Computed values

Formula & System & Method & Remark & Result \\
\hline
PCl3 adsorbed on Si0.5Ge0.5(100)-(2×1), with one H on each dimer atom & coverage 0.82 per nm², intact & r2SCAN+rVV10 & one random arrangement of the alloy & shortest nonbonded P···H distance between adsorbate P and surface H 2.79 Å; largest Δd(P-Cl) on adsorption 0.005 Å \\
PMe3 adsorbed on α-cristobalite SiO2(101) with 4.9 single silanols per nm² & coverage 0.61 per nm², intact & r2SCAN+rVV10 & - & shortest nonbonded P···H distance between adsorbate P and surface H 2.18 Å; largest Δd(P-C) on adsorption -0.013 Å \\